a-InGaZnO$_4$ model prepared by cooling at 3 K/ps, O atom (bonded to 1 In, 1 Ga and 1 Zn; to 2 In, 1 Ga and 1 Zn without the defect; 3.99 Å from the defect) at interstitial H (charge -1; as a hydroxyl; nearest metals Zn at 2.3 Å, Zn at 2.5 Å, In at 2.6 Å, In at 2.6 Å and Ga at 3.0 Å); r2SCAN (remark: not checked against measurements; a learned potential made the glass; it may ionize in a larger cell; metals trap two of the electrons, and in HSE06 such forms are almost never as stable as charge +1; without the cell's charged background, about 0.2 eV higher per unit of positive charge; with the core hole its sign may differ); initial-state O 1s core-level shift (CLS) from the mean O binding energy in the defect-free film: -0.26 eV; initial-state oxygen 1s core-electron binding energy minus that of the same atom without the defect: -0.46 eV